1. amorphous Si3N4 with surface densities of 4.3 NH2 and 4.3 NH per nm², reaction [C6H5S]* + HfCp(NMe2)3 → NMe2* + [C6H5S]Hf(C5H5)(NMe2)2 (HfCp(NMe2)3 = (cyclopentadienyl)tris(dimethylamido)hafnium) at a full inhibitor layer of benzenethiol (bound by PhSH + NH2* → C6H5S* + NH3; 3.4 per nm²), less one molecule per cell,, lateral cell area 1.16 nm², under 10 Pa of gas: transition-state theory on rev-vdW-DF2//r2SCAN+rVV10 (remark: not checked against measurements; from a constrained structure, not a true saddle; its edge-sharing tetrahedra may be unusually reactive; one patch of a glass that a learned potential made; the final products' energy is unknown; the slab has a lower form; with estimated vibrations) log10(net TOF / s⁻¹) at 150 °C, without competing reactions -46.2, log10(net TOF / s⁻¹) at 250 °C, without competing reactions -38.4, log10(net TOF / s⁻¹) at 350 °C, without competing reactions -33.1
2. W interstitial in a-TaC, largest-void insertion with ionic relaxation, mean of the per-site values: RPBE on r2SCAN geometries (remark: the same calculation in r2SCAN missed its lab check; a learned potential made the glass; a lower path may be missing; the glass settled further at some sites; single hops understate the barrier to diffusion) smallest single-jump activation barrier 1.99 eV, dissolution energy at the saddle point of the lowest-barrier hop, relative to bulk W 1.81 eV